DFT results

## wurtzite gallium nitride (P6₃mc, #186), Mg_Ga-Cd_Ga, charge 0, spin 1, about Cs symmetry, nucleus: Ga with 4 N at 1.92 to 1.95 Å, 3.82 Å from the atom with the most spin, mean of 2 alike
PBEsol on HSE06 geometries results
quadrupole coupling eQVzz/h of ⁶⁹Ga: -5.64 MHz
net spin on the atom (in its Voronoi cell): 0.002 electrons